Pt3TeS5 (Cm), sheet, 1 layer by r2SCAN+D3(BJ) => average nearest-neighbor distance ⟨dNN⟩ 2.409 Å, thickness excluding van der Waals radii 2.913 Å, a 3.588 Å, length of lattice vector b 18.65 Å
ZrSi2-type HfGe2 (100), film thickness 5.7 Å by DFT (r2SCAN) (remark: doubtful: the cell's symmetry or starting geometry may have kept it from a lower structure) => WF 4.50 eV
Ga2Al6As5Sb3 (Cm, #8), neutral Vac_As (site 3 of 5), 32-atom supercell, elemental reference states by DFT-PBEsol => E_form 3.40 eV
Ti5Ni3Pd3Al (Imm2) by DFT (r2SCAN) => average nearest-neighbor distance around Pd (CN = 13) 2.770 Å
Ba2GaSnAs (P2_1/m, #11) by DFT-PBEsol => V/N 34.4 Å3/atom
Ti2MoPd (P4/mmm, #123), Cr_Mo, on 1 of 8 sublattice sites by DFT-PBEsol => density of electronic states g(E) within roughly 0.4 eV on either side of the Fermi level 0.757 states/eV per atom
Hf6VZn5 (010) (Cmmm, #65), film thickness 20.8 Å by DFT-PBEsol => density of electronic states g(E) within roughly 0.2 eV on either side of the Fermi level 0.868 states/eV per atom, spin polarization ratio near the Fermi energy -7.09 %, maximum spin magnetic moment on a single atom 0.788 Bohr magnetons
Ta4Rh (I4/m, #87) by MS1 => density of electronic states g(E) within roughly 0.2 eV on either side of the Fermi level 0.645 states/eV per atom